(CH3)3CNH2(ads) → CH3C(CH2)(CH3)NH2(ads) + H(ads) on Mo(110) at an I precoverage of 5.3 nm⁻², surface cell area 1.12 nm² by harmonic transition-state theory on optB88-vdW//rev-vdW-DF2 (remark: the same calculation in rev-vdW-DF2 missed its lab check on clean surfaces' barriers; any barrier to entering the layer is left out; may be too fast, as any rise to the separated fragments isn't counted) → log10 of the reactive sticking coefficient at 300 °C, neglecting site blocking by the layer -7.1
Ir(CH2CHCH2)(CO)3(ads) → Ir(CH2CHCH)(CO)3(ads) + H(ads) on Ir(111) at an O precoverage of 7.4 nm⁻², surface cell area 1.61 nm² by harmonic transition-state theory on r2SCAN+rVV10//rev-vdW-DF2 (remark: the same calculation in rev-vdW-DF2 missed its lab check on clean surfaces' barriers; the barrier may be far too high, as the path may not begin at the reactant's lowest pose; may be too fast, as any rise to the separated fragments isn't counted) → log10 of the reactive sticking coefficient at 300 °C, neglecting site blocking by the layer 0.0